Within HSE06, Rh2KP2 (100) [I4/mmm, no. 139] (5.8 Å thick film) is found to have a calculated bandgap of 0.00 eV.

rocksalt ZnSe was studied in r2SCAN, where its calculated bandgap equals 0.00 eV. Experimentally, ZnSe (zincblende, F-43m) has a band gap of 2.67 eV.

Within PBEsol, ScSbTe [Pnma, no. 62] is found to have a calculated bandgap of 0.00 eV.

Within PBEsol, ZnHg2CdS4 [P3m1, no. 156] (remark: doubtful: the gap is so narrow that the bands may be crossed or inverted) is found to have a calculated bandgap of 0.14 eV.

Ru6Nb2B (111) [Fm-3m, no. 225] (13.6 Å thick film) was studied in PBEsol, where its calculated bandgap equals 0.00 eV.

YLa2Sb2 [P4/mbm, no. 127] was studied in HSE06, where its calculated bandgap equals 0.00 eV.

Within HSE12s, HgAg2GeTe4 [I-42m, no. 121] is found to have a calculated bandgap of 0.27 eV.

BeLiAs (11-20) [P63mc, no. 186] (3.8 Å thick film) was studied in HSE06, where its calculated bandgap equals 1.71 eV.